Computed values

BLYP gives Bi2Si3O9 (P63/m) (at 6 GPa) a theoretical band gap of 3.64 eV.
HSE06 predicts that TaNb2Cr2N5 (Imm2) (at 5 GPa) has a density of electronic states g(E) within roughly 0.2 eV on either side of the Fermi level of 0.285 states/eV per atom, a degree of spin polarisation around E_F of -12.82 % and a maximum site-projected spin moment of 2.542 Bohr magnetons.
rVV10 predicts that Al3S4 (C2/m) has a density of electronic states g(E) within roughly 0.2 eV on either side of the Fermi level of 0.173 states/eV per atom.
PET-OMat-S (machine-learned potential) gives ZnCdTe2 (P-4m2) (+3% uniaxial strain along [110], other dimensions held) an energy relative to the unstrained structure of 4.639 meV per atom and a uniaxial stress (tension positive) of 1.495 GPa.
r2SCAN predicts that Zr2Hf2C3N (R-3m) has a density of electronic states g(E) within roughly 0.2 eV on either side of the Fermi level of 0.136 states/eV per atom.
MACE-MPA-0 (machine-learned potential) gives Ga3Al2As2Sb3 (I-4m2) a volume per atom of 27.2 Å3/atom.
TASK gives SrPbSCl2 (P2/m) (on the lattice of SrCaSCl2) a theoretical minimum direct band gap of 3.578 eV.
MACE-MPA-0 (machine-learned potential) predicts that Zn2CuGaSe4 (Amm2) has a K_0 of 52 GPa.
r2SCAN gives ZrW2 (P63/mmc) (on the lattice of TiW2) an elastic tensor component C33 of 436.2 GPa, an elastic tensor component C44 of 83.16 GPa, a Poisson's ratio (Voigt–Reuss–Hill average) of 0.344, a polycrystalline longitudinal sound velocity of 5.388 km/s, a transverse sound velocity v_t of the polycrystalline aggregate of 2.629 km/s and a Debye temperature from elastic wave velocities of 340.8 K.
r2SCAN predicts that VSn2 (P6422) has a net spin moment of 0.33 Bohr magnetons per atom.
r2SCAN+D3(BJ) gives CaAsS3 (R-3) an E_form of -1.05 eV per atom.
PET-OMat-S (machine-learned potential) predicts that SmTi2AlN (P4/mmm) has a volume per atom of 17.2 Å3/atom.